Computed values

| compound | case | functional | intrinsic atomic orbital charge on Ag [e] | intrinsic atomic orbital charge on the glycinate ligand [e] | intrinsic atomic orbital charge on the hydroxide ligand [e] | intrinsic atomic orbital charge on the most positive H [e] |
|---|---|---|---|---|---|---|
| monoanion [Ag(C2H4NO2)(OH)]⁻ in water solution | linear, singlet, ligand bound by 1 amine N; ligand, in any protonation state: glycinate | ωB97M-V/SMD//B3LYP-D4 with no outer waters | 0.63 | -0.83 | -0.80 | 0.365 |